Hg2I4BrCl (P1) by rVV10 => electron band mass 0.45 mₑ
BiRbFr₂H₅F (I4mm, #107) by r²SCAN => electron band mass 0.48 mₑ
TiBaN₂ (P4/nmm, #129) by GAM (remark: doubtful) => electron band mass 0.30 mₑ
CaSrBaAs₂ (Cmc2₁, #36) by r²SCAN => electron band mass 0.41 mₑ
RbKBaSnI6 (R3) by r²SCAN => electron band mass 0.89 mₑ
HfSn₂SiO₈ (C2/m, #12) by r²SCAN => electron band mass 0.32 mₑ
MgHgZn2Se4 (P3m1) by HSE03 => electron band mass 0.11 mₑ
InVAsF₆ (P3, #143) by PBEsol (remark: doubtful) => electron band mass 1.36 mₑ
Bi₄CaSrO₈ (Cm, #8) by EV93 => electron band mass 0.47 mₑ
AlGaN₂ (P3m1, #156), fixed InAlN₂ cell by LDA => electron band mass 0.18 mₑ
BaSiS₃ (C2/m, #12) by LDA => electron band mass 0.72 mₑ
GaIn₂AsPSb (Cm, #8) by HISS => electron band mass 0.06 mₑ
RbCs2As (Fm-3m) by PBEsol => electron band mass 0.16 mₑ
Sr2ZnO2Cl2 (I4/mmm) by optB86b-vdW => electron band mass 0.37 mₑ
AuBS₂ (P2₁, #4) by AK13 (remark: doubtful) => electron band mass 0.85 mₑ
BaB₂HfO₆ (R-3, #148) by LMBJ => electron band mass 1.90 mₑ
SnSi₇Ge₂ (Cm, #8) by HSE06 (remark: doubtful) => electron band mass 0.26 mₑ
ZnHgBe₂Te₄ (Cm, #8) by r²SCAN (remark: doubtful) => electron band mass 0.23 mₑ
FrCs2I3F6 (C2/m) by r²SCAN => electron band mass 0.97 mₑ
ZrNa₂Cl₆ (I4/m, #87) by r2SCAN+D3(BJ)-ATM (remark: doubtful) => electron band mass 2.41 mₑ
BiAg₂LiCl₆ (R3, #146) by r2SCAN+D4 => electron band mass 0.88 mₑ
WCa₃O₆ (C2/m, #12) by LDA (remark: doubtful) => electron band mass 1.08 mₑ
LiAgGa2S4 (I-4) by r²SCAN => electron band mass 0.26 mₑ
CaSiP₂O₈ (C2/m, #12) by PBEsol => electron band mass 0.51 mₑ
MgHgCd₂Te₄ (Pmm2, #25) by MS-B86bl => electron band mass 0.08 mₑ
Al₃InTe₄ (P6₃mc, #186) by HSE06+D3(BJ) => electron band mass 0.33 mₑ
ZnCaSrTe₃ (Cmcm, #63) by r²SCAN => electron band mass 0.36 mₑ
Pb₅Se₄Te (I4/mmm, #139) by HSE06 => electron band mass 0.15 mₑ
Rh₂Zn₂InScO₈ (C2/m, #12) by AM05 => electron band mass 0.55 mₑ
AlGaSTeSe (P1, #1) by LDA => electron band mass 0.37 mₑ
Al₂In₂PSb₃ (Pmm2, #25) by MS1 (remark: doubtful) => electron band mass 0.15 mₑ
MoGdN₃ (Cmcm, #63) by r²SCAN => electron band mass 0.89 mₑ